Computed values

Within ωB97M-V/SMD//B3LYP-D4, the aqueous cleavage of the Sc-N bond of ScCl2(H2O)-NHSc(OH)2(H2O) (a cluster model of ScN) by OH⁻ (3 further explicit waters, etchant at 1 mol/L, hydrolysis) (remark: this method missed its lab check; the change with temperature is unreliable; the metal has fewer neighbors than in many solids, so may react far more easily than its film; the metal may hold too few waters; ωB97M-V's barriers on metals are below measured ones; forms with a further bridge, which can be much lower, were left out) is found to have a Gibbs energy barrier at 80 °C (largest rise from the reactants or any minimum reached first) of 53.8 kJ/mol and a log10 of the Eyring rate per bond in s⁻¹ (80 °C, 1 mol/L of etchant) of 4.9.
Si-N hydrolysis in Si(OSiH₃)₂(NH₂)-NHSiH₃ (SiON cluster model, aqueous, NH₃-assisted) (3 further explicit waters, etchant at 1 mol/L, associative path) was studied in ωB97M-V/SMD//B3LYP-D4 (remark: this method missed its lab check; the change with temperature is unreliable; probably overstates the barrier, as another protonated group would leave first; ωB97M-V's Si-N barriers are far below those from measured etch rates), where its Gibbs energy barrier at 80 °C (largest rise from the reactants or any minimum reached first) equals 61.9 kJ/mol and its log10 of the Eyring rate per bond in s⁻¹ (80 °C, 1 mol/L of etchant) equals 3.7.
the aqueous cleavage of the Si-O bond of Si(CH3)2(OH)-OH (a cluster model of a low-k organosilicate) by OH⁻ (3 further explicit waters, etchant at 1 mol/L, associative path) was studied in ωB97M-V/SMD//B3LYP-D4 (remark: this method missed its lab check; the change with temperature is unreliable), where its Gibbs energy barrier at 80 °C (largest rise from the reactants or any minimum reached first) equals 72.8 kJ/mol and its log10 of the Eyring rate per bond in s⁻¹ (80 °C, 1 mol/L of etchant) equals 2.1.
Within ωB97M-V/SMD//B3LYP-D4, Ge–N bond scission in GeF₃-NH₂ (oxidized Ge nitride surface cluster) by aqueous HF in the presence of H₃O⁺ (3 further explicit waters, etchant at 1 mol/L, its parts already together, associative path) (remark: this method missed its lab check; the change with temperature is unreliable) is found to have a Gibbs energy barrier at 80 °C (largest rise from the reactants or any minimum reached first) of 96.9 kJ/mol and a log10 of the Eyring rate per bond in s⁻¹ (80 °C, 1 mol/L of preassociated etchant) of -1.5.